compound	space group	theory	result
SnSbAsSe	R3m	r²SCAN+rVV10	m*_DOS (electrons) 1.2 m0; NC (300 K) 3.3e+19 cm⁻³; energy difference between the first and second conduction bands 0.65 eV; hole eff. mass 0.61 m0; valence band DOS mass 3.5 m0; Nv at 300 K 1.7e+20 cm⁻³
C10H8FNO2S	P-1	r²SCAN+rVV10	m*_DOS (electrons) 6.5 m0; NC (300 K) 4.1e+20 cm⁻³; energy difference between the first and second conduction bands 0.05 eV; hole eff. mass 22 m0; valence band DOS mass 16 m0; Nv at 300 K 1.7e+21 cm⁻³
NaAg(CN)2	C2/c	DFT-r2SCAN	m*_DOS (electrons) 1.6 m0; NC (300 K) 5.1e+19 cm⁻³; energy difference between the first and second conduction bands 0.00 eV; hole eff. mass 2.0 m0; valence band DOS mass 5.4 m0; Nv at 300 K 3.1e+20 cm⁻³
KTlGeF6	P312	DFT-r2SCAN	m*_DOS (electrons) 0.74 m0; NC (300 K) 1.6e+19 cm⁻³; energy difference between the first and second conduction bands 1.68 eV; hole eff. mass 1.9 m0; valence band DOS mass 2.8 m0; Nv at 300 K 1.2e+20 cm⁻³
Cs2CaGeI6	P4/mmm	r²SCAN+rVV10	m*_DOS (electrons) 1.0 m0; NC (300 K) 2.6e+19 cm⁻³; energy difference between the first and second conduction bands 0.00 eV; hole eff. mass 0.18 m0; valence band DOS mass 0.37 m0; Nv at 300 K 5.6e+18 cm⁻³
CsRb2Ag3Sb2	R-3m	r²SCAN+rVV10	m*_DOS (electrons) 0.35 m0; NC (300 K) 5.2e+18 cm⁻³; energy difference between the first and second conduction bands 0.66 eV; hole eff. mass 0.76 m0; valence band DOS mass 3.8 m0; Nv at 300 K 1.9e+20 cm⁻³
Rb2ZnGeS4	Fddd	r²SCAN+rVV10	m*_DOS (electrons) 0.80 m0; NC (300 K) 1.8e+19 cm⁻³; energy difference between the first and second conduction bands 0.32 eV; hole eff. mass 3.0 m0; valence band DOS mass 6.2 m0; Nv at 300 K 3.8e+20 cm⁻³
Ba2SrUO6	P2_1/c	DFT-r2SCAN	m*_DOS (electrons) 34 m0; NC (300 K) 5e+21 cm⁻³; energy difference between the first and second conduction bands 0.00 eV; hole eff. mass 3.4 m0; valence band DOS mass 7.5 m0; Nv at 300 K 5.1e+20 cm⁻³
α-sodium aluminum hexahydride	-	DFT-r2SCAN	m*_DOS (electrons) 0.44 m0; NC (300 K) 7.4e+18 cm⁻³; energy difference between the first and second conduction bands 0.82 eV; hole eff. mass 2.0 m0; valence band DOS mass 2.4 m0; Nv at 300 K 9.1e+19 cm⁻³
Li2MnRhO6	C2	DFT-r2SCAN	m*_DOS (electrons) 5.8 m0; NC (300 K) 3.5e+20 cm⁻³; energy separation to the next conduction band of the same spin 0.20 eV; hole eff. mass 2.3 m0; valence band DOS mass 4.7 m0; Nv at 300 K 2.6e+20 cm⁻³
C9H12O4	P1	r²SCAN+rVV10	m*_DOS (electrons) 12 m0; NC (300 K) 1e+21 cm⁻³; energy difference between the first and second conduction bands 0.26 eV; hole eff. mass 15 m0; valence band DOS mass 11 m0; Nv at 300 K 8.6e+20 cm⁻³
Na2LiCeBr6	P2_1/c	r²SCAN+U	m*_DOS (electrons) 30 m0; NC (300 K) 4.2e+21 cm⁻³; energy separation to the next conduction band of the same spin 0.00 eV; separation between the spin-up and spin-down conduction band minima 0.86 eV; valence band DOS mass 25 m0; Nv at 300 K 3.2e+21 cm⁻³
Cu2CoF8	P-1	r²SCAN+U+rVV10	m*_DOS (electrons) 15 m0; NC (300 K) 1.5e+21 cm⁻³; energy separation to the next conduction band of the same spin 0.42 eV; hole eff. mass 17 m0; valence band DOS mass 16 m0; Nv at 300 K 1.6e+21 cm⁻³
AuSb(PO4)2	C2/m	DFT-r2SCAN	m*_DOS (electrons) 0.79 m0; NC (300 K) 1.8e+19 cm⁻³; energy difference between the first and second conduction bands 2.81 eV; hole eff. mass 11 m0; valence band DOS mass 17 m0; Nv at 300 K 1.7e+21 cm⁻³
Mg2ScUO6	R3	r²SCAN+U	m*_DOS (electrons) 14 m0; NC (300 K) 1.3e+21 cm⁻³; energy separation to the next conduction band of the same spin 0.00 eV; separation between the spin-up and spin-down conduction band minima 0.21 eV; valence band DOS mass 33 m0; Nv at 300 K 4.7e+21 cm⁻³
KAgUS3	Cmcm	r²SCAN+rVV10	m*_DOS (electrons) 4.0 m0; NC (300 K) 2e+20 cm⁻³; energy separation to the next conduction band of the same spin 0.19 eV; separation between the spin-up and spin-down conduction band minima 1.16 eV; hole eff. mass 5.6 m0; valence band DOS mass 4.1 m0
Ag5VS4Cl2	Amm2	DFT-r2SCAN	m*_DOS (electrons) 0.75 m0; NC (300 K) 1.6e+19 cm⁻³; energy difference between the first and second conduction bands 0.21 eV; hole eff. mass 0.71 m0; valence band DOS mass 1.4 m0; Nv at 300 K 4.3e+19 cm⁻³
BaZn2Sn2O7	I4/mmm	DFT-r2SCAN	m*_DOS (electrons) 0.26 m0; NC (300 K) 3.4e+18 cm⁻³; energy difference between the first and second conduction bands 2.42 eV; hole eff. mass 1.7 m0; valence band DOS mass 4.6 m0; Nv at 300 K 2.5e+20 cm⁻³
SrPd(SeO3)2	C2/c	DFT-r2SCAN	m*_DOS (electrons) 15 m0; NC (300 K) 1.5e+21 cm⁻³; energy difference between the first and second conduction bands 0.00 eV; hole eff. mass 2.0 m0; valence band DOS mass 2.0 m0; Nv at 300 K 7.3e+19 cm⁻³
MgFeO(PO4)	Cc	r²SCAN+U	m*_DOS (electrons) 40 m0; NC (300 K) 6.4e+21 cm⁻³; energy separation to the next conduction band of the same spin 0.00 eV; hole eff. mass 2.5 m0; valence band DOS mass 7.7 m0; Nv at 300 K 5.4e+20 cm⁻³
K2PaSbO6	P4/mmm	DFT-r2SCAN	m*_DOS (electrons) 1.1 m0; NC (300 K) 2.9e+19 cm⁻³; energy difference between the first and second conduction bands 0.26 eV; hole eff. mass 2.9 m0; valence band DOS mass 6.0 m0; Nv at 300 K 3.7e+20 cm⁻³
Mg2ScO2(BO3)	Pbam	DFT-r2SCAN	m*_DOS (electrons) 2.7 m0; NC (300 K) 1.1e+20 cm⁻³; energy difference between the first and second conduction bands 0.00 eV; hole eff. mass 3.3 m0; valence band DOS mass 6.0 m0; Nv at 300 K 3.6e+20 cm⁻³
Ra2CaSeO6	Fm-3m	DFT-r2SCAN	m*_DOS (electrons) 0.48 m0; NC (300 K) 8.4e+18 cm⁻³; energy difference between the first and second conduction bands 3.15 eV; hole eff. mass 3.1 m0; valence band DOS mass 13 m0; Nv at 300 K 1.1e+21 cm⁻³
C9H8N3O5SV	P21/m	r²SCAN+rVV10	m*_DOS (electrons) 4.4 m0; NC (300 K) 2.3e+20 cm⁻³; energy difference between the first and second conduction bands 0.34 eV; hole eff. mass 3.6 m0; valence band DOS mass 3.7 m0; Nv at 300 K 1.8e+20 cm⁻³
Cr2S3	P-3	DFT-r2SCAN	m*_DOS (electrons) 0.91 m0; NC (300 K) 2.2e+19 cm⁻³; energy separation to the next conduction band of the same spin 0.00 eV; separation between the spin-up and spin-down conduction band minima 0.50 eV; hole eff. mass 1.6 m0; valence band DOS mass 4.1 m0
ZnInGaTe3S	P1	r²SCAN+rVV10	m*_DOS (electrons) 0.26 m0; NC (300 K) 3.4e+18 cm⁻³; energy difference between the first and second conduction bands 0.70 eV; hole eff. mass 0.56 m0; valence band DOS mass 1.2 m0; Nv at 300 K 3.4e+19 cm⁻³
ordered Ba0.5Ca0.5As	P-62m	r²SCAN+rVV10	m*_DOS (electrons) 0.93 m0; NC (300 K) 2.3e+19 cm⁻³; energy difference between the first and second conduction bands 0.30 eV; hole eff. mass 0.73 m0; valence band DOS mass 1.1 m0; Nv at 300 K 3e+19 cm⁻³
Cs2IrO2F4	C2/m	DFT-r2SCAN	m*_DOS (electrons) 24 m0; NC (300 K) 3e+21 cm⁻³; energy separation to the next conduction band of the same spin 0.27 eV; valence band DOS mass 20 m0; Nv at 300 K 2.3e+21 cm⁻³; VB1–VB2 splitting in the spin channel of the VBM 1.06 eV
NaAg3Cl4	I-42m	r²SCAN+rVV10	m*_DOS (electrons) 0.33 m0; NC (300 K) 4.7e+18 cm⁻³; energy difference between the first and second conduction bands 1.80 eV; hole eff. mass 1.7 m0; valence band DOS mass 1.6 m0; Nv at 300 K 5.2e+19 cm⁻³
K2Ag2NiCl6	C2/m	r²SCAN+U+rVV10	m*_DOS (electrons) 6.1 m0; NC (300 K) 3.7e+20 cm⁻³; energy separation to the next conduction band of the same spin 0.02 eV; separation between the spin-up and spin-down conduction band minima 0.82 eV; hole eff. mass 3.5 m0; valence band DOS mass 6.0 m0
CaLa2CoO6	P-1	r²SCAN+U	m*_DOS (electrons) 8.6 m0; NC (300 K) 6.4e+20 cm⁻³; energy separation to the next conduction band of the same spin 0.89 eV; separation between the spin-up and spin-down conduction band minima 0.19 eV; hole eff. mass 3.2 m0; valence band DOS mass 4.0 m0
Ba3Sn2P4	P2_1/c	r²SCAN+rVV10	m*_DOS (electrons) 0.64 m0; NC (300 K) 1.3e+19 cm⁻³; energy difference between the first and second conduction bands 0.07 eV; hole eff. mass 2.0 m0; valence band DOS mass 2.5 m0; Nv at 300 K 9.8e+19 cm⁻³